First-principles data

1. PoO2 (space group Fm-3m), F on O's site: r²SCAN with HSE06 band edges (+/0) charge transition level below the CBM 0.00 eV